compound & system & functional & remark & isotropic hyperfine parameter A_iso of ¹⁴N [MHz] & ¹⁴N anisotropic hyperfine constant b (A∥ = a + 2b) [MHz] \\
\hline
β-silicon nitride & pair made of oxygen on the nitrogen site and an oxygen interstitial defect, charge 0, spin 1/2, on the N site with 3 Si at a mean 1.73 Å, about Cs symmetry, nucleus: N with 3 Si at 1.71 to 1.74 Å, 2.58 Å from the atom with the most spin & r2SCAN on HSE06 geometries & in a test radical the isotropic part was over 25% off the all-electron value & 1.75 & 2.87 \\